Computed values

GGA-PBEsol gives a neutral carbon vacancy defect (next to 3 Hf and 3 Ti) in TiHf2C2N [P3m1, No. 156] (periodic cell with 24 atoms) a DOS within ~0.4 eV of E_F of 0.270 states/eV per atom. HSE03 gives a neutral boron vacancy defect (site 2 of 2) in Ta4B3Sn [P6_3/mmc, No. 194] (periodic cell with 48 atoms) a DOS within ~0.4 eV of E_F of 0.252 states/eV per atom. rev-vdW-DF2 predicts that tin replacing germanium in TaGe [P2_13, No. 198] (site fraction 1/16) has a DOS within ~0.4 eV of E_F of 0.386 states/eV per atom. HISS gives BaAu3Si [R3] a DOS within ~0.4 eV of E_F of 0.293 states/eV per atom. r2SCAN+SOC predicts that cadmium replacing silver in PtAg3 [Pm-3m, No. 221] (site fraction 1/24) (remark: doubtful: the k-mesh, or the interpolation on it, may be too coarse) has a DOS within ~0.4 eV of E_F of 0.287 states/eV per atom. HSE06 hybrid DFT gives Ti5Sn4 [P63/mcm] a DOS within ~0.4 eV of E_F of 0.523 states/eV per atom. r2SCAN+SOC gives neutral aluminum on the zinc site (site 2 of 3) in Ba2Zn4AlSn3 [P-4m2, No. 115] (periodic cell with 30 atoms) a DOS within ~0.4 eV of E_F of 0.262 states/eV per atom. r2SCAN+SOC gives molybdenum replacing tantalum in TaNbCo3Cu [Amm2, No. 38] (site fraction 1/6) a DOS within ~0.4 eV of E_F of 1.236 states/eV per atom. r2SCAN meta-GGA gives tin replacing aluminum (site 2 of 4) in ordered Ba0.25Ca0.75Al2 [Cm, No. 8] (site fraction 1/24) a DOS within ~0.4 eV of E_F of 0.466 states/eV per atom. rMGGAC predicts that a neutral Rh vacancy in Mg2ZrRh [F-43m] (32-atom cell) has a DOS within ~0.4 eV of E_F of 0.704 states/eV per atom. HSE06 hybrid DFT predicts that CaPdGa2Ge [I4mm, No. 107] has a DOS within ~0.4 eV of E_F of 0.248 states/eV per atom. rev-vdW-DF2 gives NbWO4 [I4_1md, No. 109] a DOS within ~0.4 eV of E_F of 0.329 states/eV per atom. r2SCAN+SOC gives a neutral palladium vacancy defect in Hf4PdCu [P4/mmm, No. 123] (periodic cell with 54 atoms) a DOS within ~0.4 eV of E_F of 0.640 states/eV per atom. GGA-PBEsol predicts that K substituting for La in SrLaCu2Sb2 [P-3m1] (1 in 4) has a DOS within ~0.4 eV of E_F of 0.361 states/eV per atom. r2SCAN meta-GGA predicts that In4GeS3 [I4/mmm, No. 139] (remark: doubtful) has a DOS within ~0.4 eV of E_F of 0.242 states/eV per atom. r2SCAN meta-GGA predicts that zinc replacing nickel in MnRh4NiGa2 [P4/mmm, No. 123] (site fraction 1/4) has a DOS within ~0.4 eV of E_F of 0.466 states/eV per atom, a spin polarisation near the Fermi level of 10.50 %, a net spin magnetic moment per cell of 24.62 μB and a largest single-site spin moment (m_max) of 3.922 μB.